DFT results

We ran RPBE//rev-vdW-DF2 on Ir(CH₂CHCH₂)₃ adsorbed on CH₃C-precovered Ir(111) with 5.0 CH₃C per nm² (slab cell with a surface area of 1.61 nm²) (remark: the same calculation in rev-vdW-DF2 missed its lab check on clean surfaces) and found that its adsorption energy (negative if bound) is 1.52 eV.
When Ru(cymene)(chd) adsorbed on Ru(0001) precovered with 5.7 CO per nm² (1.59 nm² cell, chd: 1,3-cyclohexadiene, cymene: p-cymene) is calculated with optB88-vdW//rev-vdW-DF2 (remark: the same calculation in rev-vdW-DF2 missed its lab check on clean surfaces), the adsorption energy (negative if bound) is -2.06 eV and the change in adsorption energy from the clean surface (positive if weaker) is -0.30 eV.